Simulation summary

According to r2SCAN+rVV10, Cs6H2ClF3 in C2/m, No. 12 has a formation energy relative to the convex hull of 29 meV/atom, a cohesive energy per atom of 3.03 eV atom⁻¹ and a density ρ of 4.06 g/cm3.
At the r2SCAN+U level, Co3Fe4(PO4)6 in P-1 shows a Co 3d orbital occupancy per atom of 7.2, an occupied Co 3d band centre relative to the VBM of -2.38 eV, a Fe 3d orbital occupancy per atom of 5.6, an occupied Fe 3d band centre relative to the VBM of -6.32 eV, a P 3p orbital occupancy per atom of 1.0 and an occupied P 3p band centre relative to the VBM of -5.76 eV.